DFT results

Ca$_2$AuSn (space group Amm2), Sn-119 Mossbauer data / r2SCAN / Sn Mössbauer isomer shift with respect to CaSnO$_3$ or SnO$_2$ 2.03 mm/s / Mössbauer quadrupole splitting of tin -1.61 mm/s / main component V$_{zz}$ of the EFG tensor at Sn 19.1 ×10²¹ V/m² / asymmetry parameter η of the Sn EFG tensor 0.32
BaAgSn (space group P63/mmc), 119Sn Mössbauer spectrum / r2SCAN / Sn Mössbauer isomer shift with respect to CaSnO$_3$ or SnO$_2$ 1.98 mm/s / Mössbauer quadrupole splitting of tin 0.81 mm/s / main component V$_{zz}$ of the EFG tensor at Sn -9.73 ×10²¹ V/m² / asymmetry parameter η of the Sn EFG tensor 0.00
Cs$_4$Mg$_2$PbSn (space group Amm2), Sn-119 Mossbauer data / r2SCAN / Sn Mössbauer isomer shift with respect to CaSnO$_3$ or SnO$_2$ 2.08 mm/s / Mössbauer quadrupole splitting of tin -0.32 mm/s / main component V$_{zz}$ of the EFG tensor at Sn 3.55 ×10²¹ V/m² / asymmetry parameter η of the Sn EFG tensor 0.67
Nb4SnC2S (space group P-6m2), 119Sn Mössbauer spectrum / r2SCAN / Sn Mössbauer isomer shift with respect to CaSnO$_3$ or SnO$_2$ 2.00 mm/s / Mössbauer quadrupole splitting of tin 2.24 mm/s / main component V$_{zz}$ of the EFG tensor at Sn -27.0 ×10²¹ V/m² / asymmetry parameter η of the Sn EFG tensor 0.00
Sr$_2$Pd$_4$InSn (space group P$\bar{3}$m1), Sn-119 Mossbauer data / r2SCAN / Sn Mössbauer isomer shift with respect to CaSnO$_3$ or SnO$_2$ 1.64 mm/s / Mössbauer quadrupole splitting of tin -1.50 mm/s / main component V$_{zz}$ of the EFG tensor at Sn 18.1 ×10²¹ V/m² / asymmetry parameter η of the Sn EFG tensor 0.00
Tl2Sn2S3 (space group C2/c), 119Sn Mössbauer spectrum / r²SCAN+rVV10 / Sn Mössbauer isomer shift with respect to CaSnO$_3$ or SnO$_2$ 3.02 mm/s / Mössbauer quadrupole splitting of tin 1.66 mm/s / main component V$_{zz}$ of the EFG tensor at Sn -18.8 ×10²¹ V/m² / asymmetry parameter η of the Sn EFG tensor 0.63
TlSnVBr6 (space group P312), 119Sn Mössbauer spectrum / r²SCAN+rVV10 / Sn Mössbauer isomer shift with respect to CaSnO$_3$ or SnO$_2$ 3.39 mm/s / Mössbauer quadrupole splitting of tin -0.15 mm/s / main component V$_{zz}$ of the EFG tensor at Sn 1.75 ×10²¹ V/m² / asymmetry parameter η of the Sn EFG tensor 0.00
HgNpSnBr$_6$ (space group P312), Sn-119 Mossbauer data / r²SCAN+rVV10 / Sn Mössbauer isomer shift with respect to CaSnO$_3$ or SnO$_2$ 4.15 mm/s / Mössbauer quadrupole splitting of tin -0.01 mm/s / main component V$_{zz}$ of the EFG tensor at Sn 0.159 ×10²¹ V/m² / asymmetry parameter η of the Sn EFG tensor 0.00